Simulation summary

According to HSE06, CaCu2SiTe4 (I-42m) has a lowest optical phonon at the zone centre (negative if imaginary) of 29.91 cm⁻¹.

According to PET-MAD-S 1.6+D3(BJ) (machine-learned potential), CIN (R3m) (at 2 GPa) has a lowest optical phonon at the zone centre (negative if imaginary) of 145.0 cm⁻¹.